cubic hafnium(IV) nitride, F_N center, 1-in-16 replacement
functional: r2SCAN meta-GGA
lattice constant a: 6.755 Å
mean distance from the doped site to its 9 nearest neighbours: 2.563 Å
change in volume per atom: 2.064 %